compound & symmetry & case & theory & remark & result \\
\hline
ReO3-type tungsten trioxide & - & neutral W self-interstitial, 32-site supercell & PBEsol & doubtful & net spin moment of the cell 0.393 μB; largest spin moment on one atom 0.451 μB \\
ordered Mg0.5Zn0.5Se & P3m1 & substitutional Cu on the Zn site, site fraction 1/9 & PBE & - & net spin moment of the cell 0.998 μB; largest spin moment on one atom 0.295 μB \\
LaSO & Cmce & substitutional N on the S site, with 12.5% nitrogen & AM05 & doubtful & net spin moment of the cell 1 μB \\
MnNiTi2O6 & R3 & Au substituting for Ni, 1 in 4 & r²SCAN+rVV10 & - & net spin moment of the cell 13 μB; largest spin moment on one atom 3.972 μB \\